First-principles data

CuHg2InTe4 [Cm], biaxially strained by +1.2% in the (010) plane | r2SCAN (remark: without LO-TO splitting) | highest zone-center phonon 164 cm⁻¹
SrPd2SiP [I4mm] | HSE12 | lowest optical phonon at the zone centre (negative if imaginary) 94.40 cm⁻¹
CsRbK2OI2 [I4mm] | PBEsol0 | theoretical smallest direct gap 3.156 eV
Y2Rh4GaB3C2 [Amm2] | r2SCAN | theoretical band gap 0.00 eV
Sr4P2BrI [R-3m] | PBEsol | volume 32.0 Å³ per atom
zinc-blende ZnSe [F-43m], -1.5% uniaxial strain along [001] | r2SCAN | static dielectric constant 9.4; vs measured: unstrained ZnSe (F-43m): static permittivity = 9.1 (clamped)
Cs2SrF4 [I4/mmm] | r2SCAN+D4 | formation energy -3.46 eV per atom
PbGeSi6 [R3m] | PET-MAD-S 1.6 (machine-learned potential) | volume 22.6 Å³ per atom
W2MoSi [Ama2] | PBEsol | volume 14.6 Å³ per atom
SrCa5Te6 [C2/m] | MACE-MPA-0 (machine-learned potential) | volume 33.6 Å³ per atom
La4Te3SeCl4 [Fmm2] | HSE06+D3(BJ) (remark: doubtful) | hole mass (harmonic mean over directions) 0.415 m_e
Ti2Pt2InSb [I-42d] | PET-MAD-S 1.6+D3(BJ) (machine-learned potential) | volume 19.5 Å³ per atom
ordered Rb0.5K0.5Sr0.25Ca0.75Sb [Fmm2] | r2SCAN | formation energy -0.98 eV per atom
Ga6P2As3Sb [P-4m2], on the lattice of In6P2As3Sb | PET-OMAD-S+D3(BJ) (machine-learned potential) | lowest optical phonon at the zone centre (negative if imaginary) 45.90 cm⁻¹
TiF [R-3m] | r2SCAN+D3(BJ) (remark: without LO-TO splitting) | highest zone-center phonon 541 cm⁻¹
Nb5Cr [Cmmm], at 20 GPa | HISS | theoretical band gap 0.00 eV
ZnIn2SeS3 [Cm] | PBEsol | electron effective mass 0.15 electron masses
ordered In0.5Al0.5P [I-42d], biaxially strained by +3% in the (001) plane | HISS+SOC (remark: without LO-TO splitting) | highest zone-center phonon 432 cm⁻¹
ordered Ba0.5Ca0.5Mo2O4 [Amm2], +3.6% [001] uniaxial strain, lateral dimensions fixed | r2SCAN | lowest optical phonon at the zone centre (negative if imaginary) 82.85 cm⁻¹
ordered Si0.5Ge0.5SSe [C2/m] | LDA | density of states within about 0.4 eV of the Fermi level 0.243 states/eV per atom
La3Pt6CuAu2 [C2/m] | r2SCAN | volume 19.2 Å³ per atom
ordered Sr0.5Ca0.5SO4 [R-3] | HSE06+BSE | binding energy of the lowest direct exciton 1.041 eV | refractive index at 589 nm with excitons 1.707
ε-Cu3Sn [Pmmn], biaxially strained by -3.6% in the (010) plane | HISS | lowest optical phonon at the zone centre (negative if imaginary) 92.59 cm⁻¹
Zr3TiS8 [R-3m] | LDA | volume 20.8 Å³ per atom